First-principles data

At the B3LYP level, TiSnSe4O12 in P-1 (remark: doubtful: it includes the strain energy of another functional's geometry) shows an enthalpy of mixing ΔH_mix from the P21/c end members TiSe2O6 and SnSe2O6 of 1.042 meV per atom.